First-principles data

ordered W0.5Mo0.5O3 in #11; DFT-r2SCAN (remark: doubtful: it includes the strain energy of another functional's geometry); formation energy: -2.2 eV per atom